First-principles data

[HSE06 on r²SCAN geometries] amorphous InGaZnO4 quenched at 3 K/ps, O atom (bonded to 2 In, 1 Ga and 1 Zn; 3.21 Å from the defect) at an O vacancy holding two H (charge +2; as one H on metal and a hydroxyl; the missing O was bonded to 1 In, 1 Ga and 1 Zn; nearest metals In at 2.0 Å, Ga at 2.0 Å, Zn at 2.5 Å, Zn at 2.9 Å and Ga at 2.9 Å) (remark: such values missed their lab check; a learned potential made the glass): electric quadrupole coupling constant C_Q of the O-17 nucleus = -2.77 MHz
[HISS] wurtzite GaN, cobalt replacing gallium, spin-polarized, total moment 5 μB at charge state +1 and 4 μB at charge state 0 (remark: such values missed their lab check): emission linewidth at 0 K for electron capture by the +1 charge state = 0.40 eV
[harmonic transition-state theory on rev-vdW-DF2] SiHBr(a) → SiBr(a) + H(a) on the Si-terminated (112) face of the tetragonal polymorph of MoSi2 (remark: this method missed its lab check on barriers; the surface itself rearranges; the barrier may be too low, as DFT didn't follow the whole path): log10 of the site-normalized backward rate constant in s⁻¹ at unit coverages, 300 °C = 6.4
[rev-vdW-DF2] CH3O adsorbed on the Ru(0001) surface with 1.9 preadsorbed EtCp ligands per nm², cell cross-section 1.59 nm^2: net charge of the adsorbed species by Bader analysis = -0.52 e, work function shift upon adsorption = -0.13 eV, ω_max of the adsorbate (harmonic) = 2987 cm-1
[harmonic transition-state theory on optB88-vdW//rev-vdW-DF2] formation of cyclo[CH(SiI)CHCHCHCH]* and I* from cyclo[CH(SiI2)CHCHCHCH]* on the Si termination of PtSi(011) (lattice constants b < a < c) (remark: the same calculation in rev-vdW-DF2 missed its lab check on barriers): log10 of the forward rate constant in s⁻¹ at 200 °C = 8.0, log10 of the forward rate constant in s⁻¹ at 300 °C = 8.9, log10 of the forward rate constant in s⁻¹ at 400 °C = 9.4, log10 of the site-normalized backward rate constant in s⁻¹ at unit coverages, 300 °C = 5.9
[PBEsol] rutile-structured TiO2 with Ti-site co-substitution of 1 Ca and 2 Ta per 16-f.u. supercell, lowest in energy of the configurations sampled, zero-stress P1 structure, undistorted rutile axes a ≤ b, monodomain at 0 K with strain held fixed (remark: the same calculation in r2SCAN+rVV10 missed its lab check; the rutile cell can't hold a distortion that may lower it; functionals disagree on how polar it is; the cell is polar, so this may be a frozen ferroelectric's response; undoped rutile TiO2 comes out much too soft): smallest principal component of the static permittivity tensor = 125, principal static dielectric constant ε2 (ε1 ≤ ε2 ≤ ε3) = 152, ε_static (largest eigenvalue) = 308
[DD-RSH-CAM] corundum (Al2O3), iron replacing aluminum (remark: the carriers may be the host's own; a charge may not be stable; a further charge may be stable; this method missed its lab check): most positive stable charge = 3 e
[RPBE//rev-vdW-DF2] Al(CH3CH(CH2)CH3)(Me-amd) adsorbed on Al/Sc-terminated Al3Sc(111), Me-amd: N,N'-dimethylacetamidinate (remark: the same calculation in rev-vdW-DF2 missed its lab check): E_form using solid Al and CH4, NH3 and H2 gases as references = 7.48 eV